Calculated properties

[PET-MAD-S 1.6 (machine-learned potential)] MgZrIrAl in F-43m: Voigt–Reuss–Hill shear modulus = 59.35 GPa, modulus of elasticity (Hill average) = 155.0 GPa, C11 = 177.9 GPa, C12 = 110.1 GPa, C44 = 86.31 GPa, VRH Poisson's ratio = 0.305
[GGA-PBEsol] (100)-oriented Ga2PtZr2 surface in P4/mbm, no. 127, thickness t = 9.7 Å: WF = 3.69 eV
[r2SCAN meta-GGA] HfRhAs in Pnma, neutral As vacancy, 24-atom cell, from the pure elements: defect formation energy = 3.19 eV
[DFT-LDA] Sn5Ge6Si5 in P3m1, neutral Ge vacancy (site 1 of 6), 64-atom cell: density of electronic states g(E) within roughly 0.4 eV on either side of the Fermi level = 0.162 states/eV per atom